Computed values

We ran r2SCAN+rVV10 on Fe_3 on O-terminated TiN(111), O filling every site of the next N layer (minimum-energy configuration found, non-reacted with the surface) (remark: this method missed its lab check; rests on an intact structure that is metastable against reacting with the surface; an idealized termination) and found that its binding energy per atom relative to isolated adatoms (positive = bound) is 0.02 eV, its E_(N−1) + E$_1$ − E$_N$ (adsorbed clusters and isolated adatom) is 0.46 eV, its excess energy per atom relative to the bulk metal is 1.95 eV and its binding energy per atom relative to free atoms (positive = bound) is 2.94 eV. We ran rev-vdW-DF2 on a 6-atom Zn cluster on Si(100)-(2×1), with one H on each dimer atom (lowest form found, unreacted with the surface) (remark: the same calculation in r2SCAN+rVV10 missed its lab check; another search's cluster is lower in this method; a larger cell may hold a lower, longer shape; rests on an intact structure that is metastable against reacting with the surface) and found that its binding energy per atom relative to isolated adatoms (positive = bound) is 0.12 eV, its E_(N−1) + E$_1$ − E$_N$ (adsorbed clusters and isolated adatom) is 0.00 eV, its excess energy per atom relative to the bulk metal is 0.83 eV, its binding energy per atom relative to free atoms (positive = bound) is 0.27 eV, its dissociation energy into adsorbed 4-atom and 2-atom clusters is 0.28 eV and its dissociation energy into adsorbed 3-atom and 3-atom clusters is 0.10 eV. We ran PBEsol on a cluster of 5 Al atoms on the bare TiC(100) surface (minimum-energy configuration found, non-reacted with the surface) (remark: the same calculation in r2SCAN+rVV10 missed its lab check; a larger cell may hold a lower, longer shape) and found that its binding energy per atom relative to isolated adatoms (positive = bound) is 0.88 eV, its E_(N−1) + E$_1$ − E$_N$ (adsorbed clusters and isolated adatom) is 0.76 eV, its excess energy per atom relative to the bulk metal is 0.03 eV, its binding energy per atom relative to free atoms (positive = bound) is 3.78 eV and its dissociation energy into adsorbed 3-atom and 2-atom clusters is 2.39 eV. When a 3-atom Bi cluster on bare GaAs(110) (lowest form found, unreacted with the surface) is calculated with rev-vdW-DF2 (remark: the same calculation in r2SCAN+rVV10 missed its lab check), the binding energy per atom relative to isolated adatoms (positive = bound) is 0.44 eV, the E_(N−1) + E$_1$ − E$_N$ (adsorbed clusters and isolated adatom) is 0.74 eV and the binding energy per atom relative to free atoms (positive = bound) is 2.49 eV. When an adsorbed Fe4 cluster on otherwise adsorbate-free wurtzite ZnO(10$\bar{1}$0) (minimum-energy configuration found, non-reacted with the surface) is calculated with PBEsol (remark: the same calculation in r2SCAN+rVV10 missed its lab check; the flat form isn't level), the binding energy per atom relative to isolated adatoms (positive = bound) is 1.19 eV, the excess energy per atom relative to the bulk metal is 1.90 eV and the binding energy per atom relative to free atoms (positive = bound) is 3.75 eV. We ran PBEsol on a cluster of 5 Zn atoms on a MoSe$_2$ monolayer (minimum-energy configuration found, non-reacted with the surface) (remark: the same calculation in r2SCAN+rVV10 missed its lab check; a larger cell may hold a lower, longer shape) and found that its binding energy per atom relative to isolated adatoms (positive = bound) is 0.36 eV, its E_(N−1) + E$_1$ − E$_N$ (adsorbed clusters and isolated adatom) is 0.49 eV, its excess energy per atom relative to the bulk metal is 1.05 eV, its binding energy per atom relative to free atoms (positive = bound) is 0.53 eV and its dissociation energy into adsorbed 3-atom and 2-atom clusters is 0.67 eV. When a 4-atom Zn cluster on a free monolayer of MoS2, with one top S in 16 missing (lowest form found, unreacted with the surface) is calculated with PBEsol (remark: the same calculation in r2SCAN+rVV10 missed its lab check; each separated part has a vacancy of its own), the binding energy per atom relative to isolated adatoms (positive = bound) is -0.13 eV, the E_(N−1) + E$_1$ − E$_N$ (adsorbed clusters and isolated adatom) is -0.34 eV and the dissociation energy into adsorbed 2-atom and 2-atom clusters is -0.51 eV. When a 6-atom Zn cluster on Ir(111) (lowest form found, unreacted with the surface) is calculated with r2SCAN+rVV10 (remark: this method missed its lab check), the binding energy per atom relative to isolated adatoms (positive = bound) is 0.20 eV, the E_(N−1) + E$_1$ − E$_N$ (adsorbed clusters and isolated adatom) is 0.40 eV, the excess energy per atom relative to the bulk metal is -0.59 eV, the binding energy per atom relative to free atoms (positive = bound) is 2.28 eV and the dissociation energy into adsorbed 3-atom and 3-atom clusters is 0.46 eV. When Mg 6-mer on clean Ge(100) reconstructed p(2×2) with buckled dimers (minimum-energy configuration found, non-reacted with the surface) is calculated with rev-vdW-DF2 (remark: the same calculation in r2SCAN+rVV10 missed its lab check; an atom lies within the surface; a larger cell may hold a lower, longer shape; rests on an intact structure that is metastable against reacting with the surface; the flat form isn't level), the binding energy per atom relative to isolated adatoms (positive = bound) is 0.09 eV, the excess energy per atom relative to the bulk metal is -0.23 eV, the binding energy per atom relative to free atoms (positive = bound) is 1.60 eV, the dissociation energy into adsorbed 4-atom and 2-atom clusters is 0.24 eV and the dissociation energy into adsorbed 3-atom and 3-atom clusters is 0.30 eV. We ran r2SCAN+rVV10 on Sn3 on θ-TaN(0001) terminated by a full NH layer in place of the next N (minimum-energy configuration found, non-reacted with the surface) (remark: this method missed its lab check; the program warned about an electronic state; the slab's magnetism may be an artefact; an idealized termination) and found that its binding energy per atom relative to isolated adatoms (positive = bound) is -0.55 eV, its E_(N−1) + E$_1$ − E$_N$ (adsorbed clusters and isolated adatom) is -0.62 eV and its binding energy per atom relative to free atoms (positive = bound) is 2.29 eV. We ran r2SCAN+rVV10 on a 4-atom Cu cluster on bare IrO2(110) (lowest form found, unreacted with the surface) (remark: this method missed its lab check; may include a change of the surface itself; the thin slab distorts) and found that its binding energy per atom relative to isolated adatoms (positive = bound) is 0.54 eV and its E_(N−1) + E$_1$ − E$_N$ (adsorbed clusters and isolated adatom) is 1.01 eV. When a cluster of 3 Nb atoms on a WS$_2$ monolayer (minimum-energy configuration found, non-reacted with the surface) is calculated with r2SCAN+rVV10 (remark: this method missed its lab check; the intact adatom is only metastable), the binding energy per atom relative to isolated adatoms (positive = bound) is 1.70 eV and the E_(N−1) + E$_1$ − E$_N$ (adsorbed clusters and isolated adatom) is 3.04 eV. When a cluster of 3 Nb atoms on adsorbate-free tetragonal W$_2$N(001) isostructural with β-Mo$_2$N (minimum-energy configuration found, non-reacted with the surface) is calculated with r2SCAN+rVV10 (remark: this method missed its lab check; rests on an intact structure that is metastable against reacting with the surface; the slab's magnetism may be an artefact; the surface is metastable, as it has a lower form), the binding energy per atom relative to isolated adatoms (positive = bound) is 0.44 eV, the E_(N−1) + E$_1$ − E$_N$ (adsorbed clusters and isolated adatom) is 0.93 eV, the excess energy per atom relative to the bulk metal is 0.69 eV and the binding energy per atom relative to free atoms (positive = bound) is 6.07 eV. When a 3-atom Sb cluster on hydroxylated monoclinic HfO2(-111), with 2.3 terminal OH and 2.3 bridging OH per nm² (lowest form found, unreacted with the surface) is calculated with r2SCAN+rVV10 (remark: this method missed its lab check), the binding energy per atom relative to isolated adatoms (positive = bound) is 1.29 eV, the E_(N−1) + E$_1$ − E$_N$ (adsorbed clusters and isolated adatom) is 1.71 eV and the binding energy per atom relative to free atoms (positive = bound) is 2.19 eV. We ran PBEsol on a 6-atom Nb cluster on monolayer 1T-HfS2 (lowest form found, unreacted with the surface) (remark: the same calculation in r2SCAN+rVV10 missed its lab check; rests on an intact structure that is metastable against reacting with the surface) and found that its binding energy per atom relative to isolated adatoms (positive = bound) is 0.32 eV, its E_(N−1) + E$_1$ − E$_N$ (adsorbed clusters and isolated adatom) is 0.62 eV, its excess energy per atom relative to the bulk metal is 1.60 eV and its dissociation energy into adsorbed 4-atom and 2-atom clusters is 1.24 eV. We ran r2SCAN+rVV10 on Mg6/Ti(0001) (minimum-energy configuration found, non-reacted with the surface) (remark: this method missed its lab check; a larger cell may hold a lower, longer shape; the slab's magnetism may be an artefact) and found that its binding energy per atom relative to isolated adatoms (positive = bound) is -0.07 eV, its E_(N−1) + E$_1$ − E$_N$ (adsorbed clusters and isolated adatom) is -0.06 eV, its excess energy per atom relative to the bulk metal is -0.25 eV, its binding energy per atom relative to free atoms (positive = bound) is 2.07 eV and its dissociation energy into adsorbed 3-atom and 3-atom clusters is -0.03 eV. We ran r2SCAN+rVV10 on a cluster of 4 Rh atoms on the bare RuO$_2$(110) surface (minimum-energy configuration found, non-reacted with the surface) (remark: this method missed its lab check; the intact adatom is only metastable; the slab's magnetism may be an artefact; its magnetic state differs between methods) and found that its binding energy per atom relative to isolated adatoms (positive = bound) is 1.04 eV and its E_(N−1) + E$_1$ − E$_N$ (adsorbed clusters and isolated adatom) is 1.63 eV. When a cluster of 2 cobalt atoms on a silanized, (101)-oriented α-cristobalite SiO$_2$ substrate with 2.4 trimethylsilyloxy and 2.4 OH groups per square nanometre (minimum-energy configuration found, non-reacted with the surface) is calculated with rev-vdW-DF2 (remark: the same calculation in r2SCAN+rVV10 missed its lab check; may include a change of the surface itself; an atom lies within the surface; rests on an intact structure that is metastable against reacting with the surface), the binding energy per atom relative to isolated adatoms (positive = bound) is 1.26 eV and the E_(N−1) + E$_1$ − E$_N$ (adsorbed clusters and isolated adatom) is 2.51 eV. We ran HSE06+D3(BJ)//r2SCAN+rVV10 on Sn_6/β-Si$_3$N$_4$(0001) (bare surface) (minimum-energy configuration found, non-reacted with the surface) (remark: the same calculation in r2SCAN+rVV10 missed its lab check; the surface is metastable, as it has a lower form) and found that its binding energy per atom relative to isolated adatoms (positive = bound) is 0.49 eV, its binding energy per atom relative to free atoms (positive = bound) is 4.63 eV and its dissociation energy into adsorbed 4-atom and 2-atom clusters is 0.87 eV. We ran r2SCAN+rVV10 on Fe_5/1T-PtSe$_2$ (monolayer) (minimum-energy configuration found, non-reacted with the surface) (remark: this method missed its lab check; rests on an intact structure that is metastable against reacting with the surface) and found that its binding energy per atom relative to isolated adatoms (positive = bound) is 0.79 eV, its E_(N−1) + E$_1$ − E$_N$ (adsorbed clusters and isolated adatom) is 1.17 eV, its excess energy per atom relative to the bulk metal is 1.92 eV and its binding energy per atom relative to free atoms (positive = bound) is 2.97 eV. When a cluster of 5 Zn atoms on the bare RuAl(110) surface (minimum-energy configuration found, non-reacted with the surface) is calculated with r2SCAN+rVV10 (remark: this method missed its lab check; the program warned about an electronic state; the slab's magnetism may be an artefact), the binding energy per atom relative to isolated adatoms (positive = bound) is 0.17 eV, the excess energy per atom relative to the bulk metal is -0.48 eV, the binding energy per atom relative to free atoms (positive = bound) is 2.16 eV and the dissociation energy into adsorbed 3-atom and 2-atom clusters is 0.01 eV. When Re6/Mo(110) (minimum-energy configuration found, non-reacted with the surface) is calculated with RPBE (remark: the same calculation in r2SCAN+rVV10 missed its lab check), the binding energy per atom relative to isolated adatoms (positive = bound) is 0.32 eV, the E_(N−1) + E$_1$ − E$_N$ (adsorbed clusters and isolated adatom) is 0.56 eV, the excess energy per atom relative to the bulk metal is 0.85 eV, the binding energy per atom relative to free atoms (positive = bound) is 6.19 eV, the dissociation energy into adsorbed 4-atom and 2-atom clusters is 0.88 eV and the dissociation energy into adsorbed 3-atom and 3-atom clusters is 1.04 eV. We ran PBEsol on Mg3/Ag(111) (minimum-energy configuration found, non-reacted with the surface) (remark: the same calculation in r2SCAN+rVV10 missed its lab check) and found that its binding energy per atom relative to isolated adatoms (positive = bound) is 0.05 eV, its E_(N−1) + E$_1$ − E$_N$ (adsorbed clusters and isolated adatom) is 0.21 eV, its excess energy per atom relative to the bulk metal is 0.04 eV and its binding energy per atom relative to free atoms (positive = bound) is 1.67 eV. When a 2-atom Ir cluster on bare monoclinic WO3(001) (lowest form found, unreacted with the surface) is calculated with r2SCAN+rVV10 (remark: this method missed its lab check; an atom lies within the surface), the binding energy per atom relative to isolated adatoms (positive = bound) is 0.34 eV, the E_(N−1) + E$_1$ − E$_N$ (adsorbed clusters and isolated adatom) is 0.68 eV, the excess energy per atom relative to the bulk metal is 3.42 eV and the binding energy per atom relative to free atoms (positive = bound) is 4.16 eV.